First-principles data

1. O$_2$ adsorbed on amorphous SiO$_2$ with 4.1 F per nm², undissociated, 0.69 molecules/nm²: r2SCAN+rVV10 (remark: not checked against measurements; one small patch, and a learned potential made the glass; the surface is metastable, as it has a lower form) adsorption energy, negative when adsorption is favourable -0.21 eV